Calculated properties

With DFT (LDA), we obtain for monoclinic InGa₆P₄Sb₃ in Cm (remark: doubtful: it includes the strain energy of another functional's geometry) an energy of formation of -0.20 eV per atom.

Calculations on monoclinic MnHgCl₂ in C2/m with SevenNet-0 (machine-learned potential) (remark: doubtful: it relaxed to a cell whose proportions differ from the given one's by over 8%) yield an energy of formation of -0.89 eV per atom.

Calculations on tetragonal NaLiTe in P4/nmm with DFT (r2SCAN) yield an energy of formation of -1.19 eV per atom.

Calculations on cubic PdMn₇ in Fm3̄m with hybrid DFT (HSE06) (remark: doubtful) yield an energy of formation of 0.06 eV per atom.

With MS-PBEl, we obtain for trigonal Nb₃MoS₅Se₃ in P3m1 (remark: doubtful: it includes the strain energy of another functional's geometry) an energy of formation of -0.84 eV per atom.

With DFT (r2SCAN), we obtain for BaMgH2O2At2 in Cm an energy of formation of -1.81 eV per atom.

With MACE-MPA-0 (machine-learned potential), we obtain for Sr2SiO4 in P21/m an energy of formation of -3.12 eV per atom. As measured, Sr2SiO4 (phase not stated) has a formation enthalpy of -2304.5 kJ/mol (298 K).

Calculations on HfZrGe2As2 in P4mm with DFT (r2SCAN) yield an energy of formation of -0.77 eV per atom.

Calculations on tetragonal CsRbGeF₄Br₂ in I4̄m2 with DFT (LDA) yield an energy of formation of -2.43 eV per atom.

Calculations on orthorhombic CuBiHfS₄ in Imma with DFT (r2SCAN) yield an energy of formation of -0.98 eV per atom.

Calculations on tetragonal ordered Ta₀.₅Nb₀.₅Ni in P4/mmm with DFT (LDA) yield an energy of formation of -0.17 eV per atom.

With DFT (PBEsol), we obtain for orthorhombic ScNb₂B₄ in Immm an energy of formation of -0.87 eV per atom.

Calculations on tetragonal MgY₂Au in P4/mmm with LAK yield an energy of formation of -0.51 eV per atom.

With DFT (r2SCAN), we obtain for tetragonal TaTi₂W₃ in P4/mmm an energy of formation of 0.06 eV per atom.

With hybrid DFT (HSE06), we obtain for BeAg2SnTeSe3 in P1 an energy of formation of -0.43 eV per atom.

Calculations on SrTa2S6 in P-31m with DFT (PBEsol) yield an energy of formation of -1.20 eV per atom.